Simulation summary

Task: estimate the DFT-PBE result for rutile niobium(IV) oxide (#136).
Answer: density 5.779 g/cm³, mean distance to the nearest neighbour 2.029 Å, lattice constant a 4.960 Å, lattice constant c 2.918 Å and mean distance from the Nb site to its 6 nearest neighbours 2.061 Å
When it is measured, the density is 5.9 g/cm³ (rutile type) and a = 4.84, c = 2.99 Å (rutile type, powder).

Task: estimate the DFT (LDA) result for tetracobalt nitride (#221) (NSP calculation).
Answer: calculated band gap 0.00 eV